With DFT (r2SCAN), we obtain for a $\mathrm{Au_{Cu}}$[0] center (next to 1 Au and 11 Cu) in AuCu$_{4}$ (Immm) (35-atom cell) a DOS near E$_{F}$ (about ±0.4 eV) of 0.280 states/eV per atom.

With r2SCAN+SOC, we obtain for Hf$_{5}$SnSb$_{2}$ (I4/mcm) a DOS near E$_{F}$ (about ±0.4 eV) of 0.650 states/eV per atom.

Calculations on In$_{3}$Al$_{2}$P$_{2}$As$_{3}$(100) surface (Imm2) (8.2 Å film) with HISS yield a calculated VBM–CBM gap of 2.0 eV.

Calculations on NbV$_{3}$O$_{10}$ (P1) with DFT (r2SCAN) yield a crystallographic density D$_{x}$ of 4.481 g/cm^3, a mean distance to the closest neighbouring atom of 1.738 Å, an a of 4.721 Å, a lattice parameter b of 5.380 Å, a cell parameter along the c axis of 6.497 Å and a mean nearest-neighbour (NN) distance of niobium for a coordination number of 6 of 2.002 Å.

With EAM (force field), we obtain for CuAl$_{4}$ (R-3m) an elastic stiffness constant C$_{44}$ of 40.70 GPa, a ν$_{VRH}$ of 0.333, a longitudinal acoustic velocity (polycrystalline average) of 6.530 km/s, a polycrystalline transverse sound velocity of 3.270 km/s and a θ$_{D}$ from elastic constants of 445.0 K.

Calculations on a $\mathrm{P_{Sb}}$[0] center (next to 4 In) in In$_{3}$AlP$_{2}$Sb$_{2}$ (Amm2) (32-atom cell) with hybrid DFT (HSE06) yield a calculated largest gap near E$_{F}$ of 0.685 eV and a calculated energy gap between occupied and unoccupied states of 0.685 eV.

With DFT-PBEsol, we obtain for a $\mathrm{Re_{Mn}}$ center (site 1 of 2) in Ti$_{4}$Mn$_{3}$Rh (Pmmm) (1 in 12) a ΔE$_{sub}$ of 0.0 eV.

With optB88-vdW, we obtain for CaY$_{2}$Te$_{3}$(11-20) surface (P-3m1) (10.9 Å film) a DOS near E$_{F}$ (about ±0.2 eV) of 0.637 states/eV per atom.

Calculations on a (100) thin film of Rb$_{2}$PBr$_{5}$ (about 12 Å thick (on the ordered crystal's own axes)) with HSE12s yield an ionization energy of 6.3 eV.

With DFT (LDA), we obtain for CaYAgAl (F-43m) a DOS near E$_{F}$ (about ±0.4 eV) of 0.619 states/eV per atom.

With DFT (r2SCAN), we obtain for a (110) thin film of B$_{4}$CO$_{4}$ (about 12 Å thick (on the ordered crystal's own axes), with S for the outermost O) an ionization energy of 6.4 eV.

With hybrid DFT (HSE06), we obtain for the (11-20) surface of YAgSe2 (P-3m1) (8.0 Å film) a mean distance to the closest neighbouring atom of 2.659 Å, a z$_{max}$ − z$_{min}$ of the slab's atomic positions of 6.629 Å and a shortest nearest-neighbor distance of 2.574 Å.